DFT results

Task: estimate the BEEF-vdW on rescaled rev-vdW-DF2 geometries result for N in place of one Ni atom 0.7 Å below the Si-terminated NiSi2(111) surface (N relaxes off the site) (remark: the same calculation in rev-vdW-DF2 missed its lab check on pure metals; reference state: a whole plane shifted sideways, so it may depend on the slab's size).
Answer: segregation energy (from the like site 3.8 Å deep, negative if this site is favored) -0.49 eV

Task: estimate the r²SCAN+rVV10 on rev-vdW-DF2 geometries result for one Mg atom on free-standing monolayer 1H-TaS2 with two S vacancies, one in each face and as close as they can be (remark: this method missed its lab check; noisy, as this method makes the sheet falsely magnetic).
Answer: binding energy (at its deepest site, against the free atom, positive if bound) 2.75 eV, energy relative to the free atom (at the transition state for passing through) -0.41 eV, energy relative to an adatom on the pristine sheet (at its deepest site) -0.07 eV and energy relative to an adatom on the pristine sheet (at the transition state for passing through) 2.26 eV

Task: estimate the RPBE//r²SCAN+rVV10 result for the reaction HCl(g) → HCl(surface, split or whole) on HCl-dosed β-Si$_3$N$_4$(0001) with 6.0 nm⁻² NH$_2$ and 6.0 nm⁻² NH, at HCl coverage 5.3 nm⁻² (surface unit cell of 1.50 nm²) (remark: not checked against measurements).
Answer: mean reaction energy (from zero up to this coverage) -0.69 eV and mean reaction energy (from 4.0 per nm² up to this coverage) -0.94 eV

Q: What does DFT-r2SCAN give for B on Ge's site in diamond-cubic Ge in Fd-3m (in its lowest form at each charge)?
A: The relaxation volume (charge -1, Fermi level at the valence band top) is -22.5 Å³, the relaxation volume (charge -1, Fermi level at the conduction band bottom) is -30.0 Å³, the slope of the formation energy with tensile biaxial strain in the (001) plane (charge -1, Fermi level at the valence band top) is 131 meV/% and the slope of the formation energy with tensile strain under uniaxial stress along [110] (charge -1, Fermi level at the valence band top) is 64 meV/%.